gaseous SeHEt (name: ethylhydridoselenium) was studied in G0W0@ωB97X-D3(BJ)//ωB97X-D3(BJ), where its binding energy of occupied level 1 (counted from the highest, with levels of like energy grouped) equals 8.8 eV, its binding energy of occupied level 2 (counted from the highest, with levels of like energy grouped) equals 11.3 eV, its binding energy of occupied level 3 (counted from the highest, with levels of like energy grouped) equals 12.7 eV, its binding energy of occupied level 4 (counted from the highest, with levels of like energy grouped) equals 13.4 eV, its binding energy of occupied level 5 (counted from the highest, with levels of like energy grouped) equals 13.9 eV and its binding energy of occupied level 6 (counted from the highest, with levels of like energy grouped) equals 15.1 eV.